{"formula": "fluorite-type cobalt disilicide", "sg": "Fm-3m, #225", "xc": "DFT-r2SCAN", "formation energy per atom [eV/atom]": -0.40, "experiment": "formation enthalpy = -0.35559 eV/atom"}
{"formula": "Li2SnTe2", "sg": "Pnma, #62", "xc": "r2SCAN+rVV10", "formation energy per atom [eV/atom]": -0.75}
{"formula": "ordered CsIn0.25Ga0.75Se2", "sg": "Cc, #9", "xc": "DFT-r2SCAN", "formation energy per atom [eV/atom]": -1.17}
{"formula": "CaCdSi2P4", "sg": "Pc", "xc": "DFT-r2SCAN", "formation energy per atom [eV/atom]": -0.48}